Calculated properties

[one-shot HSE06 on r²SCAN+rVV10 orbitals and geometries] slab model of the cubic HfO2 (111) surface (Fm-3m, free-standing, 5 cation layers), in-plane lattice relaxed, with areas as cut, bare, held to its symmetry (remark: not checked against measurements; keeps its phase only while its symmetry is held): surface energy (mean of both faces) = 0.8 J/m2, energy relative to the bulk monoclinic (P21/c) phase = 470.4 meV per cation